Simulation summary

Formula  Symmetry  Case  Functional  Remark  Result
L10 CoPt(110) surface  -  t_film = 5.6 Å  PBEsol  -  magnetic moment per atom 1.27 μB per atom
Co1 Fe1 Pd1  I4mm, No. 107  neutral V_Pd center, 27-atom host supercell  PBE  -  average nearest-neighbor outward relaxation at the defect site -0.026 Å; largest displacement magnitude among host-lattice atoms 0.047 Å
Co7 Ge6 Hf4  Im-3m, No. 229  neutral Hf_Co center (6-fold site), 34-atom host supercell  PBEsol  -  average nearest-neighbor outward relaxation at the defect site 0.105 Å; largest displacement magnitude among host-lattice atoms 0.105 Å
Cd1 Mg5 O6  C2/m, No. 12  neutral V_O center (next to 6 Mg), 36-site supercell, all Δμ = 0 relative to the elemental phases  LAK  doubtful: it includes the strain energy of another functional's geometry  defect formation energy 7.24 eV